First-principles data

crystal  symmetry  functional  volume [Å³ per atom]
Ag2Bi2O3 (silver bismuth oxide)  P1, No. 1  r2SCAN+rVV10  17.6
La-Fe-Ru compound La4Fe3Ru  R-3m, No. 166  DFT (r2SCAN)  27.6